DFT results

formula, symmetry, system, theory, remark, result, experiment
K2NiF4-type Rb₂CdCl₄, -, "(100) facet, 13.0 Å thick layer", DFT-PBEsol, -, electron affinity 3.1 eV, -
ordered Mg₀.₅Zn₀.₅O, P3m1, "lanthanum-on-magnesium substitution (site 2 of 2), 12.5% La doping", DFT (r2SCAN), doubtful, calculated widest gap near the Fermi level 1.796 eV, "Mg0.5Zn0.5O (alloy): band gap 4.5 eV (film, metastable solid solution)"
chalcostibite CuSbS₂, Pnma, "(100) facet, 9.2 Å thick layer", r2SCAN+D3(BJ), -, ionization potential 4.6 eV, "CuSbS2 (Pnma): ionisation energy 4.98 eV (thermally treated, after in vacuo surface cleaning, residual Na and oxide, XPS)"
La1 Lu1 Te6, -, "neutral tellurium-site vacancy (next to 4 La and 1 Lu) in a sheet, 32-atom host supercell", DFT-PBE, doubtful, work function 4.5 eV, -
Mg1 S2 Se1 Zn2, F222, -, DFT-PBE, -, calculated band gap 1.9 eV, -
InAl3O6, R3, "Cd substituting for In, 1 in 4", PET-OMat-S+D3(BJ) (machine-learned potential), -, substitution energy 2.3 eV, -
Be3La2P4, P-6m2, -, DFT-PBE, -, lattice constant a 7.411 Å; lattice constant c 4.222 Å; density 3.545 g/cm³; mean distance to the nearest neighbour 2.303 Å; mean distance from P to its 2 nearest neighbours 2.147 Å, -
Pt3 Se4 Te2, P3m1, -, PBE+D3(BJ), -, formation energy -0.4 eV/atom, -
In1 K2 Na1 P2, C2/c, "tin-on-indium substitution, 1 in every 4 substituted", PBE+D3(BJ), doubtful: it includes the strain energy of another functional's geometry, substitution energy 0.7 eV, -
YSn3, Pm-3m, "(111) surface, 10.6 Å film", DFT (LDA), -, work function 4.1 eV, -
Ag1 As1 Sr1, P6₃/mmc, "(112̄0) facet, 4.4 Å thick layer", DFT (r2SCAN), -, surface energy 0.8 J/m2, -
BVS4, I-4, -, DFT-PBEsol, doubtful, hole mass (harmonic mean over directions) 1.204 m_e, -
C3 N3 Nb5 Ti1, Cm, -, DFT (r2SCAN), -, formation energy -1.0 eV/atom, -
Ag1 Co1 Ge2 La1, I4̄m2, "(100) facet, 6.3 Å thick layer", DFT-PBEsol, -, surface energy 1.3 J/m2, -
B2 NiAl, Pm-3m, "(110) surface, 4.0 Å film", DFT (LDA), -, surface energy 2.0 J/m2, -
ordered Sn₀.₂₅Si₀.₂₅Ge₀.₅O₂, P1̄, -, DFT (r2SCAN), -, mean distance from Si to its 6 nearest neighbours 1.815 Å, -